DFT results

At the HSE06 hybrid DFT level, Mg5CdSe6 (space group C2/m) (remark: doubtful: a label or description may not fit the structure that was computed) shows an energy of mixing from CdSe and MgSe in the P3121 structure of 16.06 meV/atom.